First-principles data

Within DFT-PBEsol, Ga₂AlAs₂Sb (P3m1) (remark: without LO-TO splitting) is found to have a highest Γ-point phonon frequency of 330 1/cm.
Sr3Hf2ZrO9 (P4/mmm) (+3% biaxial strain in the (001) plane, other dimensions held) was studied in HSE06@PBE, where its computed band-gap energy equals 5.15 eV.
RuCoAl (Cmcm) (+3% biaxial strain in the (001) plane) was studied in DFT-PBEsol, where its magnetization M equals 0.69 Bohr magnetons per atom.
Within PBE+U, SrSb₂Fe₂O₇ (R32) is found to have a magnetization M of 0.00 Bohr magnetons per atom.
KLaMg2O4 (P4/mmm) (+1.5% biaxial strain in the (001) plane) was studied in DFT-PBEsol, where its average volume per atom equals 14.9 Å3/atom.
InGaAlN₃ (P3m1) (+1.5% (112̄0) biaxial strain) was studied in GW (G₀W₀@PBE), where its computed band-gap energy equals 1.83 eV.
RuNbMo2O10 (P4mm) was studied in PET-OMat-S (machine-learned potential), where its stiffness matrix element C44 equals 43.59 GPa, its νH equals 0.296, its aggregate compressional wave velocity VP equals 6.216 km s⁻¹, its transverse acoustic velocity vT in polycrystalline form equals 3.348 km s⁻¹ and its Debye temperature from elastic constants equals 462.1 K.
Within DFT (LDA), CdZnAsI (R3m) is found to have an average volume per atom of 27.9 Å3/atom.
Within PET-OMat-S (machine-learned potential), LaAu3SiAl (P2/m) is found to have a ΔEf of -0.56 eV atom⁻¹.
ordered In₀.₅Al₀.₅As₀.₅P₀.₅ (Pmm2) (in the InGaAsP lattice) was studied in PET-OMat-S (machine-learned potential), where its bulk modulus equals 60 GPa.
Within PET-MAD-S 1.6 (machine-learned potential), K2AgBiSb2 (P-4m2) (remark: doubtful: it relaxed to a cell whose proportions differ from the given one's by over 8%) is found to have a minimum optical phonon frequency ω_min at the Γ point (imaginary modes negative) of 53.90 1/cm.
Within DFT-PBEsol, ThNi2P2 (P4/nmm) (+1.5% biaxial strain in the (100) plane) is found to have a density of states within about 0.2 eV of the Fermi energy of 0.450 states/eV per atom, a ΔE vs. the undeformed cell of 5.164 meV per atom and an average in-plane normal stress (+ tensile, − compressive) of 3.684 GPa.
Pt₇Ni (P2/m) (-1% (001) biaxial strain) was studied in MEAM (force field), where its ΔE vs. the undeformed cell equals 3.351 meV per atom and its average in-plane normal stress (+ tensile, − compressive) equals -3.761 GPa.
Within rigid-ion Morse (force field), titanium orthosilicate (F4̄3m) is found to have a minimum optical phonon frequency ω_min at the Γ point (imaginary modes negative) of 80.55 1/cm.
Within DFT-PBEsol, Ga₂AlAs₃ (Imm2) (-1% (001) biaxial strain) (remark: without LO-TO splitting) is found to have a highest Γ-point phonon frequency of 362 1/cm.
A nanosheet of GeSb₂S₄ was studied in DFT-HSE06, where its computed band-gap energy equals 0.56 eV.
Hf₃V₅N₈ (Pmm2) was studied in PET-OMat-S (machine-learned potential), where its bulk modulus equals 272 GPa.
Ga₅Al₂P₂As₅ (R3m) was studied in PET-MAD-S 1.6+D3(BJ) (machine-learned potential), where its Voigt–Reuss–Hill shear modulus equals 42.74 GPa and its modulus of elasticity (Hill average) equals 106.8 GPa.
In₃GaN₃As (P3m1) (+4.5% [0001]/[112̄0] shear strain) was studied in DFT-PBEsol, where its ΔE vs. the undeformed cell equals 2.209 meV per atom and its tangential stress equals 1.082 GPa.
CoCu₂Ni (P3m1) was studied in PET-OMat-S (machine-learned potential), where its Voigt–Reuss–Hill shear modulus equals 65.23 GPa, its modulus of elasticity (Hill average) equals 173.2 GPa, its stiffness matrix element C11 equals 271.9 GPa, its stiffness matrix element C12 equals 138.9 GPa, its stiffness matrix element C13 equals 97.52 GPa and its stiffness matrix element C33 equals 296.0 GPa.
Within PET-MAD-S 1.6 (machine-learned potential), HfZrTaN3 (P3m1) is found to have an average volume per atom of 11.5 Å3/atom.
A nanosheet of SnPtSe₄ was studied in DFT-HSE06, where its electron affinity χ equals 4.53 eV.
Within DFT-r2SCAN, Ag5CoF8 (R-3m) is found to have a computed E_CBM − E_VBM over the mesh k-points only (may exceed the true Eg, taken as 0 if below 0.1 eV) of 0.00 eV.
CuAu-I ordered In₀.₅Ga₀.₅As (P4̄m2) was studied in PET-OMat-S (machine-learned potential), where its Voigt–Reuss–Hill shear modulus equals 29.17 GPa, its modulus of elasticity (Hill average) equals 73.66 GPa, its stiffness matrix element C11 equals 96.50 GPa, its stiffness matrix element C12 equals 20.09 GPa, its stiffness matrix element C13 equals 38.08 GPa and its stiffness matrix element C33 equals 79.77 GPa.